Calculated properties

[rev-vdW-DF2] a-SiO2 with 4.1 surface OH sites per nm², band of the Si-O stretch of OH bonded to Si (mixed with the motion of the slab's own bonds; bend of OH bonded to Si; the higher in wavenumber of 2 such; 2 modes per cell) at the reacting site before the step O-H* + O-SiMe2(NMe2)* → (O)2SiMe2* + HNMe2 (earlier: SiMe2(NMe2)2 binds at O-H and loses NMe2 as HNMe2), 1.5 nm² cell (remark: one small patch, and a learned potential made the glass): mean bond length ⟨r⟩ of the stretching bonds = 1.611 angstrom